First-principles data

The reaction Ge-H* + HfCl4 → Ge-HfCl3* + HCl on Si<sub>0.5</sub>Ge<sub>0.5</sub>(100)(2×1) at 1 ML H coverage (one H on each dimer atom) (1.22 nm² supercell) was studied in ωB97M-V//r2SCAN+rVV10 (remark: r2SCAN+rVV10 missed its lab check on barriers; one random arrangement of the alloy), where its activation energy E<sub>a</sub> referenced to the adsorbed state equals 1.63 eV and its transition-state energy relative to the separated reactants equals 1.00 eV. Within r2SCAN+rVV10, the reaction GeH4 → GeH3* + H* (with the H going to the surface's O, opening one of the surface's Si-O bonds) on amorphous SiO<sub>2</sub> surface with an OH density of 4.1 nm⁻² (1.45 nm² supercell) (remark: this method missed its lab check on barriers; one patch of a glass that a learned potential made; the reference surface relaxed to a lower form; the slab has a lower form) is found to have an activation energy E<sub>a</sub> referenced to the adsorbed state of 2.43 eV and a transition-state energy relative to the separated reactants of 2.11 eV. The reaction PH3(g) → PH2* + H* (dissociative adsorption; PH2 goes to the Si atom and H to the C atom) at two bonded surface atoms (bare Si and bare C) on otherwise H-saturated 4H-SiC(11-20) (1.07 nm² surface cell) was studied in RPBE//r2SCAN+rVV10 (remark: r2SCAN+rVV10 missed its lab check on barriers), where its E<sub>a</sub> (relative to the adsorbed state) equals 0.55 eV, its transition-state energy relative to the separated reactants equals 0.32 eV and its reverse barrier equals 2.58 eV. The reaction Si (adatom) + In (top layer) → Si (top layer) + In (adatom) (an adatom's exchange into the top layer) on clean InAs(110) (1.57 nm² cell) was studied in RPBE//r2SCAN+rVV10 (remark: not checked against measurements), where its activation barrier equals 0.21 eV and its reverse barrier equals 1.60 eV. Within rev-vdW-DF2//r2SCAN+rVV10, the reaction GeH4(g) + Cl* → GeH3* + HCl(g) (exchange with a surface group; the two bonds swap partners) at a surface Si atom on Cl-covered Si(110) (1.25 nm² surface cell) (remark: not checked against measurements; includes the strain of a crowded layer) is found to have an E<sub>a</sub> (relative to the adsorbed state) of 3.30 eV, a transition-state energy relative to the separated reactants of 3.14 eV and an activation energy of the reverse reaction starting from the adsorbed products of 0.42 eV. Within optB88-vdW//r2SCAN+rVV10, the reaction O-H* + HfCp2Me2 → O-Hf(C5H5)2Me* + CH4 (HfCp2Me2 = bis(cyclopentadienyl)dimethylhafnium) on amorphous Al<sub>2</sub>O<sub>3</sub> surface with an OH density of 7.2 nm⁻² (1.11 nm² supercell) (remark: r2SCAN+rVV10 missed its lab check on barriers; includes a surface proton's move; one patch of a glass that a learned potential made; the slab has a lower form) is found to have an activation energy E<sub>a</sub> referenced to the adsorbed state of 0.24 eV. Within HSE06-D3(BJ)//r2SCAN+rVV10, the ligand transfer F* + HCOOH → HCOO* + HF, which hands HCOO to the added Al atom (originally bonded to 5 F) on (01-12) face of α-AlF<sub>3</sub> after addition of one AlF<sub>3</sub> formula unit (1.92 nm² surface cell) (remark: r2SCAN+rVV10 missed its lab check on barriers; a higher saddle may lie on the way; a lower path may exist; the barrier may be largely the molecule's release from another site) is found to have an activation energy E<sub>a</sub>, referenced to the adsorbed state of 2.12 eV, a transition-state energy relative to the separated reactants of 0.12 eV and an E<sub>a</sub>,rev (from the adsorbed products) of 1.01 eV. Within rev-vdW-DF2//r2SCAN+rVV10, the reaction NH2* + H* → NH3(g) (recombinative desorption) at two neighbouring top atoms (Ga-NH2 and Ga-H) on otherwise hydrogen-covered GaN (0001) face with a single Al atom incorporated at the closest equivalent outermost-layer site not directly bonded to the reaction center (75% H coverage of the top-layer atoms, lateral cell area 1.05 nm²) (remark: r2SCAN+rVV10 missed its lab check on barriers; the surface rearranged as it relaxed) is found to have an activation barrier relative to the start of the reaction pathway of 1.50 eV, an activation energy of the reverse reaction starting from the adsorbed products of 0.52 eV and an overall reaction barrier, maximum energy rise from any state to a subsequent state, including product desorption of 2.72 eV. The reaction SiMe3(NMe2) → SiMe3* + NMe2* (with further changes of bonds; SiMe3(NMe2) = (dimethylamino)trimethylsilane) on Cu<sub>2</sub>O(100) slab with 5.6 bridge-bonded OH per nm² (native Cu oxide model) (1.43 nm² supercell) was studied in r2SCAN+rVV10 (remark: this method missed its lab check on barriers), where its activation energy E<sub>a</sub> referenced to the adsorbed state equals 1.46 eV and its transition-state energy relative to the separated reactants equals 0.48 eV. The reaction Si-H + NH3 → Si-NH2 + H2 of one molecule with one Si-H bond in Si<sub>46</sub>N<sub>32</sub>C<sub>26</sub>H<sub>28</sub> model of a-SiCN:H at 21 at% H (at the bond with the lowest TS energy found) was studied in PBE0-D3(BJ) on r2SCAN+rVV10 geometries (remark: barely checked against measurements; the glass is a bond-switching model; this glass's gap and easiest reactions may be those of defects; probably about 0.2 eV too low, to judge by coupled cluster on molecules), where its reaction barrier measured from the molecule's most stable state beside the bond equals 1.01 eV. The reaction O-H* + MoO2(acac)2 → O-MoO2(acac)* + Hacac (MoO2(acac)2 = bis(acetylacetonato)dioxomolybdenum) on amorphous MoO<sub>3</sub> slab with a surface OH density of 4.1 per nm², modeling the native oxide on molybdenum (1.46 nm² supercell) was studied in rev-vdW-DF2//r2SCAN+rVV10 (remark: r2SCAN+rVV10 missed its lab check on barriers; from a constrained structure, not a true saddle; one patch of a glass that a learned potential made), where its activation energy E<sub>a</sub> referenced to the adsorbed state equals 1.58 eV and its transition-state energy relative to the separated reactants equals 0.03 eV. Within RPBE//r2SCAN+rVV10, the reaction Hf(MeCp)2Me(OMe) → Hf(MeCp)2(OMe)* + Me* (Hf(MeCp)2Me(OMe) = methoxo(methyl)bis(methylcyclopentadienyl)hafnium) on pristine (100) surface of TiN (1.16 nm² supercell) (remark: r2SCAN+rVV10 missed its lab check on barriers; a higher saddle may lie on the way; crowded by its periodic images) is found to have an activation energy E<sub>a</sub> referenced to the adsorbed state of 1.51 eV and a transition-state energy relative to the separated reactants of 2.54 eV.